Simulation summary

Compound, System, Theory, Remark, Result
reaction of Ti(OH)3(OTi(OH)3) with CH3COOH in water to give Ti(OH)3(OC(O)(CH3)) and Ti(OH)4, "1 M undissociated species in pure water, implicit solvent only", ωB97M-V/C-PCM//B3LYP-D4, checked against only a few measurements, reaction Gibbs energy ΔrG at 25 °C 21.5 kJ mol⁻¹
aqueous reaction CH3C(O)OOH + H16Ge10O2 (SMILES [OH][Ge]1([OH])[GeH]2[GeH2][GeH]3[GeH2][GeH]([GeH2]2)[GeH2][GeH]1[GeH2]3) → CH3COOH + H16Ge10O3 (SMILES [OH][Ge]1([OH])[O][GeH]2[GeH2][GeH]3[GeH2][GeH]([GeH2]2)[GeH2][GeH]1[GeH2]3), "1 M undissociated species in pure water, implicit solvent only", r2SCAN-D4/SMD//B3LYP-D4, checked against only a few measurements, reaction Gibbs energy ΔrG at 25 °C -352.4 kJ mol⁻¹
reaction NH2OH + GeH3(GeH3) → GeH3(ONH2) + GeH4 in aqueous solution, "1 M undissociated species in pure water, implicit solvent only", DLPNO-CCSD(T)/CBS//B3LYP-D4 plus ωB97M-V/SMD solvation, checked against only a few measurements, reaction Gibbs energy ΔrG at 25 °C 15.1 kJ mol⁻¹
reaction Si(CH3)2(OSiH3)(CH2CH2CF3) + HF → SiF(CH3)2(CH2CH2CF3) + SiH3(OH) in aqueous solution, "1 M undissociated species in pure water, implicit solvent only", r2SCAN-D4/SMD//B3LYP-D4, checked against only a few measurements; the continuum hydrates HF too weakly, reaction Gibbs energy ΔrG at 25 °C -35.8 kJ mol⁻¹
reaction SiH2(NH2)2 + H2O → SiH(OH)(NH2)2 + H2 in aqueous solution, "1 M undissociated species in pure water, implicit solvent only", ωB97M-V/SMD//B3LYP-D4, checked against only a few measurements, reaction Gibbs energy ΔrG at 25 °C -88.8 kJ mol⁻¹; Eel(products) − Eel(reactants) -77.5 kJ mol⁻¹
reaction HCl + Al(OH)2(NH2)(H2O) → NH3 + AlCl(OH)2(H2O) in aqueous solution, "1 M undissociated species in pure water, implicit solvent only", ωB97M-V/SMD//B3LYP-D4, checked against only a few measurements, reaction Gibbs energy ΔrG at 25 °C -12.5 kJ mol⁻¹; Eel(products) − Eel(reactants) -13.3 kJ mol⁻¹
reaction HOCl + SiH(SiH3)2(OSiH3) → HCl + Si(OH)(SiH3)2(OSiH3) in aqueous solution, "1 M undissociated species in pure water, implicit solvent only", ωB97M-V/C-PCM//B3LYP-D4, checked against only a few measurements, reaction Gibbs energy ΔrG at 25 °C -346.7 kJ mol⁻¹
formation of Si(NHSiH3)3(OP(O)(OH)2) and NH3 from Si(NH2)(NHSiH3)3 and H3PO4 in water, "1 M undissociated species in pure water, implicit solvent only", ωB97M-V/C-PCM//B3LYP-D4, checked against only a few measurements, reaction Gibbs energy ΔrG at 25 °C -48.3 kJ mol⁻¹
reaction S(O)2(OH)(OOH) + SiH(OH)(SiH3)2 → H2SO4 + Si(OH)2(SiH3)2 in aqueous solution, "1 M undissociated species in pure water, implicit solvent only", LC-ωPBE-D3(BJ)/SMD//B3LYP-D4, checked against only a few measurements, reaction Gibbs energy ΔrG at 25 °C -456.9 kJ mol⁻¹
reaction Si(NH2)3(NHSiF3) + H2O → Si(NH2)4 + SiF3(OH) in aqueous solution, "1 M undissociated species in pure water, implicit solvent only", r2SCAN-D4/SMD//B3LYP-D4, checked against only a few measurements, reaction Gibbs energy ΔrG at 25 °C -21.6 kJ mol⁻¹
aqueous process yielding Si(OH)(NHSiH3)2(OC(O)(CH3)) + SiH3(NH2) from CH3COOH + Si(OH)(NHSiH3)3, "1 M undissociated species in pure water, implicit solvent only", LC-ωPBE-D3(BJ)/SMD//B3LYP-D4, checked against only a few measurements, reaction Gibbs energy ΔrG at 25 °C -8.5 kJ mol⁻¹
reaction CH3C(O)OOH + GeF2(OH)(SiH3) → CH3COOH + GeF2(OH)(OSiH3) in aqueous solution, "1 M undissociated species in pure water, implicit solvent only", r2SCAN-D4/SMD//B3LYP-D4, checked against only a few measurements, reaction Gibbs energy ΔrG at 25 °C -403.6 kJ mol⁻¹
the aqueous reaction SiHF2(SiH3) + HOCl → HCl + SiHF2(OSiH3), "undissociated molecules at 1 mol/L in pure water, no explicit solvent", LC-ωPBE-D3(BJ)/SMD//B3LYP-D4, checked against only a few measurements, reaction Gibbs energy ΔrG at 25 °C -459.6 kJ mol⁻¹
conversion of In(OH)2(OInCl2(H2O))(H2O) into InCl2(OH)(H2O) and In(OH)3(H2O) by reaction with H2O in water, "1 M undissociated species in pure water, implicit solvent only", ωB97M-V/SMD//B3LYP-D4, checked against only a few measurements, reaction Gibbs energy ΔrG at 25 °C 41.2 kJ mol⁻¹; Eel(products) − Eel(reactants) 71.7 kJ mol⁻¹
reaction Br2 + SiH(OSiH3)3 → HBr + SiBr(OSiH3)3 in aqueous solution, "1 M undissociated species in pure water, implicit solvent only", LC-ωPBE-D3(BJ)/SMD//B3LYP-D4, checked against only a few measurements, reaction Gibbs energy ΔrG at 25 °C -206.5 kJ mol⁻¹
reaction SiF3(AsH2) + H2O → SiF3(OH) + AsH3 in aqueous solution, "1 M undissociated species in pure water, implicit solvent only", PBE0-D3(BJ)/SMD//B3LYP-D4, checked against only a few measurements, reaction Gibbs energy ΔrG at 25 °C -70.0 kJ mol⁻¹
aqueous reaction H3PO4 + Ga(OH)2(NHGaCl2(H2O))(H2O) → P(O)(OH)2(OGaCl2(H2O)) + Ga(OH)2(NH2)(H2O), "1 M undissociated species in pure water, implicit solvent only", ωB97M-V/SMD//B3LYP-D4, checked against only a few measurements, reaction Gibbs energy ΔrG at 25 °C -31.1 kJ mol⁻¹; Eel(products) − Eel(reactants) -26.9 kJ mol⁻¹
reaction HBr + Zn(OH)(SH)(H2O)2 → H2S + ZnBr(OH)(H2O)2 in aqueous solution, "1 M undissociated species in pure water, implicit solvent only", PBE0-D3(BJ)/SMD//B3LYP-D4, checked against only a few measurements, reaction Gibbs energy ΔrG at 25 °C -69.1 kJ mol⁻¹
the aqueous reaction B(NH2)2(NHB(OH)(NH2)) + H3PO4 → B(NH2)3 + P(O)(OH)2(OB(OH)(NH2)), "undissociated molecules at 1 mol/L in pure water, no explicit solvent", ωB97M-V/C-PCM//B3LYP-D4, checked against only a few measurements, reaction Gibbs energy ΔrG at 25 °C -16.8 kJ mol⁻¹
aqueous process yielding Si(OH)2(CH2NH2)(OP(O)(OH)2) + SiH3(OH) from Si(OH)2(OSiH3)(CH2NH2) + H3PO4, "1 M undissociated species in pure water, implicit solvent only", LC-ωPBE-D3(BJ)/SMD//B3LYP-D4, checked against only a few measurements, reaction Gibbs energy ΔrG at 25 °C -58.4 kJ mol⁻¹
aqueous reaction Si(OH)3(OC(O)(CH3)) + H3PO4 → CH3COOH + Si(OH)3(OP(O)(OH)2), "1 M undissociated species in pure water, implicit solvent only", r2SCAN-D4/SMD//B3LYP-D4, checked against only a few measurements, reaction Gibbs energy ΔrG at 25 °C -16.3 kJ mol⁻¹
reaction H2O2 + Al(OH)2(PH2)(H2O) → H2O + Al(OH)2(OPH2)(H2O) in aqueous solution, "1 M undissociated species in pure water, implicit solvent only", PBE0-D3(BJ)/SMD//B3LYP-D4, checked against only a few measurements, reaction Gibbs energy ΔrG at 25 °C -393.4 kJ mol⁻¹
the aqueous reaction HF + Si(NH2)3(OSi(OH)3) → Si(OH)(NH2)3 + SiF(OH)3, "undissociated molecules at 1 mol/L in pure water, no explicit solvent", PBE0-D3(BJ)/SMD//B3LYP-D4, checked against only a few measurements; the continuum hydrates HF too weakly, reaction Gibbs energy ΔrG at 25 °C -23.2 kJ mol⁻¹
reaction S(O)2(OH)(OOH) + SiH3(GeH3) → H2SO4 + SiH3(OGeH3) in aqueous solution, "1 M undissociated species in pure water, implicit solvent only", LC-ωPBE-D3(BJ)/SMD//B3LYP-D4, checked against only a few measurements, reaction Gibbs energy ΔrG at 25 °C -446.1 kJ mol⁻¹